Task: estimate the HISS result for a Ga dangling bond (backed by two As and one O) near the interface of Al2O3 on cation-terminated In0.5Ga0.5As(001) (0.5 Å into the In0.5Ga0.5As from interface 1, the upper cation-terminated (001) face of In0.5Ga0.5As against Al2O3, total charge 0, reaction: Ga• + H2 → Ga-H + H) (remark: one path at one site in one model; the released atom ends up bonded, not free; not checked against measurements).
Answer: ΔE‡ (forward) 0.94 eV

Task: estimate the LDA result for Sr-substituted polar orthorhombic HfO2 with Sr on 3.12% of cation sites and 1.56% of the O sites vacant to compensate it (unstressed, one Hf31SrO63 SQS, uniform polarization inversion, SA-type oxygen displacement across the cation planes, Pbcm structure on the path) (remark: not checked against measurements).
Answer: energy barrier for polarization reversal 160.9 meV per formula unit, relative energy of the reversed state (initial state = 0, dopants not redistributed) -0.2 meV per formula unit and spontaneous polarisation along c, taken as half the switched charge 65.4 μC/cm2